Compound & Symmetry & Theory & Remark & Result \\
\hline
Mn$_{6}$OsPtN$_{2}$ & P4/mmm & PET-OMat-S (machine-learned potential) & - & Hill-averaged shear modulus G$_{H}$ 78.23 GPa; Young's modulus (Voigt–Reuss–Hill average) 195.6 GPa; C11 219.9 GPa; C12 41.88 GPa; C13 91.28 GPa; C33 334.2 GPa \\
ordered Hf$_{0.5}$Zr$_{0.5}$O$_{2}$ & I4$_{1}$/a & SCAN & - & theoretical E$_{g}$^dir 4.883 eV \\
ordered Si$_{0.5}$Ge$_{0.25}$Sn$_{0.25}$ & Pmm2 & PBE0 & doubtful: the step to a band edge, which was taken from another method's bands, may not hold here & theoretical band gap E$_{g}$ 1.29 eV \\
Li4AuF5 & R-3m & PET-MAD-S 1.6 (machine-learned potential) & - & lowest zone-centre optic mode frequency (negative when imaginary) 11.72 cm^-1 \\